First-principles data

According to r²SCAN with semicore states, an In atom (bonded to 6 O at 2.08 to 2.34 Å) in a-In–Ga–Zn–O with cation ratio In:Ga:Zn = 10:1:1 (quenched structure 6, no defects) (remark: such values missed their lab check, which had only other elements; a learned potential made the glass) has a ¹¹⁵In nuclear quadrupole coupling constant (C_Q) of -233 MHz.